Crystal  Space group  System  Functional  Remark  Result
a-In–Ga–Zn–O with cation ratio In:Ga:Zn = 1:3:6  -  Ga atom (neighbours O at 1.81, 1.84, 1.86 and 1.90 Å; nearest metal Zn at 3.01 Å), defect-free, quenched sample 7  r2SCAN meta-GGA  not checked against measurements; a learned potential made the glass  Ga 1s binding energy shift without final-state effects, relative to the Ga average in the defect-free film 0.06 eV
gaseous La(OMe)  -  name: methoxolanthanum  binary-encounter-Bethe (BEB) theory on G0W0 levels//ωB97X-D3(BJ)  not checked against measurements  total cross section for ionization by electron impact at 50 eV 13.2 Å²; total cross section for ionization by electron impact at 70 eV 12.9 Å²; total cross section for ionization by electron impact at 100 eV 11.9 Å²; total cross section for ionization by electron impact at 200 eV 8.96 Å²; total cross section for ionization by electron impact at 500 eV 5.10 Å²; total cross section for ionization by electron impact at 1000 eV 3.05 Å²
P diffusion from a deeper to a shallower site at Al/Sc-terminated Al3Sc(111)  -  1.1 P atoms/nm², from its most stable site up to 2.15 Å deep to that on the surface  r2SCAN+rVV10 on rescaled rev-vdW-DF2 geometries  not checked against measurements; a host atom moved far off its site; metastable, as a structure with a displaced host atom lies over 1 eV lower; the saddle leads to a state with a displaced host atom  effective barrier for the overall process, ZPE not included 0.18 eV
ZrAl3  I4/mmm, #139  D023 structure  RPBE  -  a-axis lattice constant 4.041 Å; lattice parameter c 17.424 Å
initially clean Au(111) after adsorption of 13.7 Cl atoms per nm²  -  0.87 nm² cell  r2SCAN+rVV10  a rebuilt layer, which a real surface needn't reach; from a provisional projection  initial-state average ICOHP of the back bonds to Au left unbroken, for surface Au that gains 1 added Cl neighbors -0.67 eV; mean ICOHP of remaining gold–gold back bonds after the modification at surface Au attached to 1 added Cl -0.68 eV
Si on S's site in free-standing monolayer 1T-ZrS2  -  -  dielectric-dependent range-separated hybrid r2SCAN  a further charge may be stable; a charge is only barely stable  most stable charge state for E_F at midgap 2 e; most positive thermodynamically stable charge 2 e; q_min (stable charge states) -2 e
monoclinic HfO2  P21/c  Lu on Hf's site next to Lu on Hf's site, net spin 1 μB at charge -1 and 0 μB at charge -2, in a metastable form at charge -1  DD-r2SCAN  one charge is never the lowest (negative U); the pair isn't bound at some charges; from an extrapolated curve; such values missed their lab check  relaxation energy in charge state -1, from the equilibrium geometry of charge state -2 1.19 eV; Huang–Rhys factor in charge state -1, starting from the geometry of charge state -2 40
H-terminated diamond(111) with a single H on every uppermost C atom  -  etch step (*C)3CH + HCl(g) → (*C)3CCl + H2(g) (HCl replacing H), 0.88 nm² cell  r2SCAN+rVV10  the saddle may be that of another motion  C-Cl distance at the transition state (a bond that the reaction forms) 3.96 Å; H-H distance at the transition state (a bond that the reaction forms) 0.77 Å; scissile Cl–H bond length in the transition structure 2.30 Å; scissile C–H bond length in the transition structure 2.56 Å; lower bound on the wavenumber of the unstable (imaginary) mode at the TS 269 1/cm
Ga2O3 in the amorphous state  -  one Kr atom, at one cell's bottleneck, in a ring of 6 Ga and 6 O atoms, centred 1.16 Å from the nearest atom of the undisturbed glass, closest contact Kr to O 2.64 Å  rev-vdW-DF2 on r2SCAN+rVV10 geometries  not checked against measurements; a learned potential made the glass; bonds of the glass change; a lower path may be missing  E_TS − E_gas for permeation (TS: highest point of the easiest path through the glass, gas: free-gas reference state) 5.40 eV; percolation barrier for diffusion through the glass, measured from the deepest site 4.73 eV
α-cristobalite SiO2(101) with 4.9 single silanols per nm²  -  band of the O-H stretch of weakly hydrogen-bonded OH bonded to Si (the higher in wavenumber of 2 such; 3 modes per cell) at the reacting site after the step O-SiMe3* + [AlMe2(OiPr)]2 → O-Al2Me3(OiPr)2* + SiMe4 (earlier: SiMe3(NMe2) binds at O-H and loses NMe2 as HNMe2), 1.6 nm² cell  rev-vdW-DF2  such values missed their lab check in r2SCAN+rVV10; the product may have lower forms  harmonic band position averaged over modes with intensities as weights 3614 1/cm
surface reaction SiBrCl2_ads → SiBrCl_ads + Cl_ads on tetragonal MoSi2(110) terminated by both Mo and Si atoms  -  -  harmonic transition-state theory on RPBE//rev-vdW-DF2  -  200 °C forward rate constant, log10(k/s⁻¹) 11.5; 300 °C forward rate constant, log10(k/s⁻¹) 11.7; 400 °C forward rate constant, log10(k/s⁻¹) 11.8; log10 of the reverse rate constant in s⁻¹ at 300 °C, per site at unit coverages 9.3
reaction of SiCl2(CH3)2 with HCl to form SiCl3CH3 and CH4 in the gas phase  -  -  CCSD(T)//ωB97X-D3(BJ)  the same calculation in ωB97M-V missed its lab check on activation energies  enthalpic barrier at 298 K from infinitely separated reactants along the singlet reaction path 196.0 kJ mol⁻¹
ZnInGaO4  R3m, #160  beryllium-on-indium substitution, ordered model, charge -1, Be relaxed off the site, no free-carrier scattering, 1e20 defects/cm³  PBEsol (partly with r2SCAN force constants) + T-matrix and Boltzmann transport  the same calculation in r2SCAN missed its lab check on dopants that give free carriers; the defect's scattering is probably a little low; the real, disordered material conducts heat much less well  lattice thermal conductivity along the c axis at room temperature 14.8 W m⁻¹ K⁻¹
the gas-phase dissociation Ti(NMe2)3(O2CH)⁻ → Ti(NMe2)2(O2CH) + NMe2⁻  -  -  ωB97M-V//ωB97X-D3(BJ)  not checked against measurements  0 K dissociation energy 3.25 eV
GeO2/Ge(001) interface  -  model's 4 Ge atoms bonded to three Ge and one O in the Ge in a stack  PBEsol on HSE06 geometries  atoms' shifts narrowly missed their lab check; one small model of the interface  average initial-state Ge 2p core-level binding energy shift with respect to the mean line position within the germanium 0.07 eV; minimum initial-state ΔBE(Ge 2p) vs. mean line in the Ge interior -0.07 eV; maximum initial-state Ge 2p core-level shift relative to the mean line inside the Ge 0.27 eV
p(2×2)-O/Ir(111) (0.25 ML, fcc hollow)  -  C atom (bonded to 3 H and N; C-N 1.45 Å) of intact adsorbed AlH3(NMe3), coverage 0.98 per nm²  RPBE ΔSCF on r2SCAN+rVV10 geometries  not checked against measurements; at best metastable, as a reacted form is lower  core-level C 1s binding-energy shift (relative to C bonded to 3 H and N in gaseous AlH3(NMe3), after adding the adsorbate-free surface's work function) -2.20 eV
amorphous Si2N2O with 1.7 NH2, 3.4 OH and 3.4 NH per nm²  -  surface N atom (bonded to 2 H, and to C of the adsorbate; 0.4 Å above the adsorbate-free surface's top heavy atom) beside reacted CO (turned into CH2NO (with NH2 from the slab, on Si)), coverage 0.85 per nm²  r2SCAN+rVV10  one small patch, and a learned potential made the glass; the surface is metastable, as it has a lower form; other products may be lower  interatomic distance between bonded N and H atoms 1.01 Å; d(N–C_ads) 1.36 Å
antiparallel bilayer of H-WTe2 on SnS2 sliding from AbC AcA to AbC BaB stacking  -  sites lettered from the bottom, anions in capitals, strained to a common lattice  rev-vdW-DF2  not checked against measurements; rough, as the gap is nearly or fully closed  change in the electrostatic potential step (top vacuum minus bottom vacuum) 62.4 mV; 2D switchable OOP polarization (half the absolute change in dipole moment per area) 0.276 pC/m
GaN  -  cadmium-on-gallium substitution neighboring a manganese-on-gallium substitution, in its lowest form at each charge  HSE06 hybrid DFT  not checked against measurements  lowest of the three principal elastic dipole components, charge -1, Fermi level pinned to the VBM (positive = lattice dilation) 8.4 eV; elastic dipole tensor, middle principal component, q = -1, E_F at VBM, positive if the defect expands the lattice 13.6 eV; maximum eigenvalue of the elastic dipole tensor P_ij for q = -1 and E_F = E_VBM (positive = expansive) 13.9 eV
an extra Na atom in amorphous Sc2O3  -  charge +1, mean over cells  PBEsol on r2SCAN geometries  not checked against measurements; a learned potential made the glass; a lower path may be missing  overall barrier to travel 10 Å from the most stable position 1.82 eV
near-interface oxygen vacancy in a-La2O3/a-HfO2  -  1.2 Å into the amorphous La2O3 from interface 1, at a site bonded to 1 Hf + 3 La, Fermi level at the VBM of amorphous La2O3, against O2 molecules  HISS  one site in one model; includes a wider rearrangement of the stack; not converged with the cell's size; a lower structure may be missing; not checked against measurements  defect formation energy in charge state +2 -1.16 eV
Ti  P6_3/mmc, #194  vacancy-mediated migration of cadmium, on Ti's site, paired with a vacancy of Ti  optB86b-vdW on r2SCAN geometries  the same calculation in r2SCAN missed its lab check on differences between solutes; a structure wasn't relaxed in its final electronic state  activation energy for diffusion including vacancy formation, thermal equilibrium vacancies 2.62 eV; E_a for diffusion at constant c_v 0.44 eV
CdTe  -  cadmium vacancy neighboring a tellurium vacancy, in its lowest form at each charge  HSE06 hybrid DFT  not checked against measurements  defect level E(+2/0) − E_v, hydrostatic strain with ΔV/V₀ = -1.5% 0.056 eV; defect level E(+2/0) − E_v, hydrostatic strain with ΔV/V₀ = +1.5% 0.173 eV; defect level (+2/0) above E_v with -2% biaxial strain in the (001) plane, in the energetically preferred orientation 0.063 eV; defect level (+2/0) above E_v with +2% biaxial strain in the (001) plane, in the energetically preferred orientation 0.105 eV; CTL (+2/0) from the valence band edge at -1% strain, [110] uniaxial loading, most favourable orientation 0.080 eV; CTL (+2/0) from the valence band edge at +1% strain, [110] uniaxial loading, most favourable orientation 0.113 eV
a-Ga-Zn-O (cation ratio Ga:Zn = 1:1)  -  Ga atom (bonded to 4 O; 3.76 Å from the defect) at interstitial H (charge -1; as a hydroxyl; nearest metals Zn at 2.5 Å, Ga at 2.6 Å, Ga at 2.6 Å, Zn at 2.7 Å and Zn at 2.9 Å)  r2SCAN meta-GGA  such values missed their lab check; a learned potential made the glass; metals trap two of the electrons  ⁷¹Ga quadrupole coupling C_Q (eQV_zz/h) -16.0 MHz; electric field gradient asymmetry parameter 0.84